formula; case; functional; remark; result
CH₃-terminated amorphous SiO₂ (4.1 Si-CH₃ nm⁻²); "surface Si atom (bonded to 2 O and C, and to Cl of the adsorbate; 1.9 Å below the adsorbate-free surface's top heavy atom) beside reacted BCl3 (split into CH3BCl2 (with CH3 from the slab, with no bond to the surface) and Cl (on Si)), adsorbate coverage of 0.69 per nm²"; r²SCAN on r²SCAN+rVV10 geometries; "one small patch, and a learned potential made the glass; other products may be lower"; "Bader charge of Si (ground state) 3.05 e; Bader charge of Si (with the core hole, counting its charge) 2.76 e"
beta-Si₃N₄; cadmium substituting for silicon, charge -2, atom: Si with 4 N at 1.63 to 1.76 Å, 3.0 Å from the defect; r2SCAN meta-GGA; -; "Bader charge of Si (ground state) 3.09 e; change in the Bader charge of Si (from the perfect crystal) 0.01 e"
Cl–Si(100)(2×1) with one Si–Cl bond per dimer atom; "surface Si atom (bonded to Cl and 2 Si, and to O of the adsorbate; 1.9 Å below the adsorbate-free surface's top heavy atom) beside reacted acetone (inserted into a surface Si-Si bond), adsorbate coverage of 0.85 per nm²"; r²SCAN on r²SCAN+rVV10 geometries; other products may be lower; "Bader charge of Si (ground state) 1.43 e; Bader charge of Si (with the core hole, counting its charge) 0.65 e"